{"formula": "chalcopyrite CuBS2", "xc": "derived from AMSET without the carriers' screening of phonons (r2SCAN's bands fitted to HSE06's, with spin-orbit coupling), and from the phonons' Boltzmann equation (r2SCAN)", "dimensionless figure of merit at 600 K, optimised over electron concentration, with the phonon thermal conductivity scaled from 300 K": 0.18}